DFT results

initially clean buckled-dimer Si(100)-p(2×2) with 13.5 F atoms added per nm², one impact of a neutral 50 eV Ar atom, 0° incidence, aimed 0.1 Å from the midpoint of the widest opening between the uppermost atoms, line of flight 1.44 Å from a F atom lying 0.5 Å beneath the top and 0.89 Å from a Si atom lying 3.5 Å beneath the top, T_slab = 0 K, depths below the topmost host atom (negative above) by r2SCAN molecular dynamics (remark: the slab is thin for this impact; one trajectory, not a mean) -> depth of the projectile (at 515.3 fs) 4.25 Å